DFT results

- the reaction MoOF4(g) + 2 H2O(g) → Mo(s) + 3/2 O2(g) + 4 HF(g): RPBE//rev-vdW-DF2 (remark: this method missed its lab check, putting depositions too far uphill) ΔE_rxn (electronic) 8.35 eV, reaction Gibbs energy at 200 °C with all gaseous species at partial pressures of 1 bar 6.62 eV, reaction Gibbs energy at 300 °C with all gaseous species at partial pressures of 1 bar 6.29 eV, reaction Gibbs energy at 400 °C with all gaseous species at partial pressures of 1 bar 5.96 eV